At the r2SCAN+U level, Fe10O11F9 [P1, triclinic] shows a formation enthalpy of -2.01 eV atom⁻¹.
According to r2SCAN+rVV10, Tl2HBr3 [C2/c, monoclinic] has a formation enthalpy of -0.70 eV atom⁻¹.
According to r2SCAN+rVV10, AlInZnTe3Se [P1, triclinic] has a formation enthalpy of -0.59 eV atom⁻¹.
At the r²SCAN level, Ba3NpTi2O9 [P-3m1] shows a formation enthalpy of -3.40 eV atom⁻¹.